Q: What does rev-vdW-DF2 give for Ti(CH3)Cl3 adsorbed on Al-terminated γ-TiAl(110) precovered with 8.8 Cl per nm² (1.37 nm² cell) (remark: the surface itself rearranges; the layer rearranges into a lower form than its reference; an adsorbed state may be short-lived; the search may have missed a lower arrangement of the layer; may include a further rebuilding of the surface; the layer is metastable)?
A: The Ti-C bond length within the adsorbate is 2.04 Å, the C-H bond length within the adsorbate is 1.10 Å and the longest Ti-Cl bond length within the adsorbate is 2.21 Å.